Within r2SCAN, the 193Ir Mössbauer spectrum of Ag2 Al3 Hf2 Ir1 Zr1 (Amm2, #38) is found to have a ΔEQ(Ir) of -2.22 mm/s, an electric field gradient (EFG) Vzz at iridium nuclei of -14.4 ×10²¹ V/m² and an Ir-site field-gradient asymmetry parameter of 0.04.
Within r2SCAN, Ba3Pt2Au (Cmmm) is found to have an electric field gradient (EFG) Vzz at platinum nuclei of 1.96 ×10²¹ V/m², a Pt-site field-gradient asymmetry parameter of 0.30, an electric field gradient (EFG) Vzz at gold nuclei of -2.44 ×10²¹ V/m², an Au-site field-gradient asymmetry parameter of 0.87, a modulus of the gold nuclear quadrupole coupling e²Qq/h of 32.2 MHz and a highest-frequency Au NQR line of 18.0 MHz.
Within r2SCAN with HSE06 band edges, aluminum replacing zinc in C2 Ca1 O6 Zn1 (R-3, #148) (growth conditions most conducive to defect formation) (remark: further charges may be stable) is found to have a defect formation energy at mid-gap of 0.41 eV.
Within r2SCAN, Ba1 Ir3 Si2 (P6/mmm, #191) is found to have a modulus of the iridium nuclear quadrupole coupling e²Qq/h of 119 MHz and a highest-frequency Ir NQR line of 61.3 MHz.
Within r2SCAN, Hf2MnIr (P4/mmm) is found to have an electric field gradient (EFG) Vzz at iridium nuclei of 24.8 ×10²¹ V/m², an Ir-site field-gradient asymmetry parameter of 0.00, a modulus of the iridium nuclear quadrupole coupling e²Qq/h of 490 MHz and a highest-frequency Ir NQR line of 245 MHz.
Within r2SCAN, the Ti 2p core level of TiRh (P4/mmm) (reference: titanium, in space group 194) is found to have a core-level shift of 0.34 eV and a final-state relaxation component of ΔBE of -0.28 eV.
Within r2SCAN, Ce1 Hg1 O8 V2 (I-4m2, #119) is found to have an electric field gradient (EFG) Vzz at mercury nuclei of 12.5 ×10²¹ V/m², a Hg-site field-gradient asymmetry parameter of 0.00, a modulus of the mercury nuclear quadrupole coupling e²Qq/h of 117 MHz and a highest-frequency Hg NQR line of 58.3 MHz.
Ba2IrZn (Amm2) was studied in r2SCAN, where its electric field gradient (EFG) Vzz at iridium nuclei equals 16.9 ×10²¹ V/m², its Ir-site field-gradient asymmetry parameter equals 0.70, its modulus of the iridium nuclear quadrupole coupling e²Qq/h equals 334 MHz and its highest-frequency Ir NQR line equals 180 MHz.
Within r2SCAN + spin-orbit coupling, Co2 Cu1 Ni3 (P4/mmm, #123) is found to have a magnetocrystalline anisotropy constant of 0.18 MJ/m³, a magnetic anisotropy energy (MAE) of 0.014 meV per magnetic atom, an anisotropy field of 0.43 T, a magnetic hardness parameter of 0.45 and an upper bound on (BH)_max of 210 kJ/m³.
Within r2SCAN+rVV10, Au1 Bi1 La1 (P6₃/mmc, #194) is found to have an electric field gradient (EFG) Vzz at gold nuclei of -12.0 ×10²¹ V/m², an Au-site field-gradient asymmetry parameter of 0.00, a modulus of the gold nuclear quadrupole coupling e²Qq/h of 159 MHz and a highest-frequency Au NQR line of 79.6 MHz.
Within r2SCAN+rVV10, YAuTe2 (R3m) is found to have an rms thermal displacement of Y atoms parallel to c at 298 K of 0.135 Å, a root mean square atomic displacement (Y, ⊥ c, 298 K) of 0.105 Å, an rms thermal displacement of Au atoms parallel to c at 298 K of 0.179 Å, a root mean square atomic displacement (Au, ⊥ c, 298 K) of 0.120 Å, an rms thermal displacement of Te atoms parallel to c at 298 K of 0.122 Å and a root mean square atomic displacement (Te, ⊥ c, 298 K) of 0.110 Å.
Within r2SCAN, the 193Ir Mössbauer spectrum of Ge1 Ir4 Zn2 Zr1 (P4/mmm, #123) is found to have a ΔEQ(Ir) of 1.67 mm/s, an electric field gradient (EFG) Vzz at iridium nuclei of 10.6 ×10²¹ V/m² and an Ir-site field-gradient asymmetry parameter of 0.41.
Pt2 Ru1 V1 (P4/mmm, #123) was studied in r2SCAN, where its electric field gradient (EFG) Vzz at platinum nuclei equals 4.95 ×10²¹ V/m² and its Pt-site field-gradient asymmetry parameter equals 0.19.
Within r2SCAN with HSE06 band edges, niobium replacing titanium in O16 Sn7 Ti1 (Immm, #71) (growth conditions most conducive to defect formation) (remark: further charges may be stable) is found to have a defect formation energy at mid-gap of -1.21 eV.
Within r2SCAN, Cr2 Ir1 Rh1 (Pmmm, #47) is found to have a formation energy relative to the convex hull of 11 meV per atom.
Within r2SCAN+rVV10, Au1 Ba4 Bi2 (R-3m, #166) is found to have an electric field gradient (EFG) Vzz at gold nuclei of -0.58 ×10²¹ V/m², an Au-site field-gradient asymmetry parameter of 0.00, a modulus of the gold nuclear quadrupole coupling e²Qq/h of 7.73 MHz and a highest-frequency Au NQR line of 3.86 MHz.
As1 Au1 (P4₂/mmc, #131) was studied in r2SCAN, where its electric field gradient (EFG) Vzz at gold nuclei equals 40.3 ×10²¹ V/m², its Au-site field-gradient asymmetry parameter equals 0.60, its modulus of the gold nuclear quadrupole coupling e²Qq/h equals 533 MHz and its highest-frequency Au NQR line equals 282 MHz.
Ba2Ag4Sn3Bi (P-4m2) was studied in r2SCAN, where its C44 equals 14.2 GPa.
Within HSE06 + spin-orbit coupling, holes in Cd5Te4Se (P3m1) is found to have a (PF/τ)_max (300 K, abs(S) ≥ 100 μV/K) of 1.2 ×10¹⁰ W/(m K² s) and a (PF/τ)_max (600 K, abs(S) ≥ 100 μV/K) of 8.7 ×10¹⁰ W/(m K² s).
Within r2SCAN, ordered CuAlSe₁.₅S₀.₅ (C2, #5) (remark: signs depend on the cell's orientation) is found to have a frequency-doubling coefficient d16 of 2.72 pm/V, a frequency-doubling coefficient d14 of 1.17 pm/V and a frequency-doubling coefficient d23 of -0.45 pm/V.
Within r2SCAN + spin-orbit coupling, N1 Pt1 V2 (P6₃/mmc, #194) is found to have an orbital moment of V for a-axis magnetisation of 0.009 Bohr magnetons.
Within r2SCAN+rVV10 with HSE06 band edges, GeSe(100) with a PbCl₂(001) overlayer (remark: this method missed its lab check) is found to have a band offset CBM(PbCl₂) − CBM(GeSe) of 0.47 eV.
Ir3 Rh1 Sb4 Sr2 (P-4m2, #115) was studied in r2SCAN, where its electric field gradient (EFG) Vzz at rhodium nuclei equals -1.79 ×10²¹ V/m².
Within r2SCAN, selenium replacing silicon in amorphous silicon-nitrogen (42.9 at.% Si and 57.1 at.% N) (averaged over sites, EF = E_VBM, μ_Se from trigonal Se, μ_Si from elemental Si) (remark: the same calculation in HSE06 failed its lab check in oxides; a learned potential made the glass) is found to have a defect formation energy E_f in the +2 charge state of 5.82 eV.